| formula | space group | system | method | remark | result | lab value |
|---|---|---|---|---|---|---|
| CaAs2 | C2/m, no. 12 | - | DFT-r2SCAN | - | density of states within about 0.2 eV of the Fermi level 0.243 states/eV per atom; energy relative to the P21/m structure 110.1 meV/atom | - |
| KN3 | R-3m, no. 166 | - | vdW-DF-cx | - | mean electron effective mass 1.07 electron masses | - |
| K2Ca2SbBi | P4mm, no. 99 | - | PBEsol+D3(BJ) | - | volume 36.3 Å³ per atom | - |
| InBNAs | R3m, no. 160 | - | DFT-HSE06 | doubtful: it includes the strain energy of another functional's geometry | formation energy -0.11 eV per atom | - |
| CdHgZn2Se4 | P-42m, no. 111 | - | PET-OMAD-S (machine-learned potential) | - | bulk modulus 56 GPa | - |
| YBS3 | C2/m, no. 12 | +0.75% biaxial strain parallel to (001) | WC | - | theoretical smallest direct gap 1.706 eV | - |
| Fe2P | I4/mcm | - | DFT-r2SCAN | - | lowest optical phonon at the zone centre (negative if imaginary) -150.9 cm⁻¹ | - |
| InSbV2O8 | P2, no. 3 | - | DFT-PBEsol | - | bulk modulus 12 GPa | - |
| Heusler ScCu2In | - | - | rSCAN | - | density of states within about 0.2 eV of the Fermi level 0.345 states/eV per atom; mean Fermi velocity 6.377 10⁵ m/s | - |
| L21 HfPd2Al | - | - | DFT-HSE06 | - | theoretical band gap 0.00 eV | band gap = 0 eV (L2_1, a metal, no gap) |
| Ca4ZnSe5 | I-4m2, no. 119 | - | DFT-HSE06 | - | theoretical band gap 2.99 eV | - |
| hexagonal Pd2Ge | - | - | AM05 | - | density of states within about 0.2 eV of the Fermi level 0.249 states/eV per atom | - |